{"compound": "monoclinic (P21/c) HfO2 with Tm on 6.25% of the cation sites and compensating vacancies on 1.56% of the O sites", "system": "stress-free, one quasi-random Hf30Tm2O63 cell", "method": "r2SCAN+rVV10", "effective coordination of Tm atoms": 6.3, "mean bond length around Tm [Å]": 2.218, "effective coordination of Hf atoms": 6.7, "mean bond length around Hf [Å]": 2.125, "effective coordination of O atoms": 3.4, "mean bond length around O [Å]": 2.130}